First-principles data

## HfMgS₃ (Fddd)
r2SCAN results
bulk modulus K: 65 GPa

## LiSrBr3 (Pnma)
r²SCAN+rVV10 results
volume per atom: 26.6 Å³ per atom